Computed values

Formula & Symmetry & Theory & Result \\
\hline
monoclinic AuFeSb$_{4}$ & P2/m, No. 10 & r²SCAN & magnetic moment 0.00 Bohr magnetons per atom \\
monoclinic Au$_{2}$PdV & P2$_{1}$/m, No. 11 & r²SCAN & average volume per atom 16.1 A^3/atom \\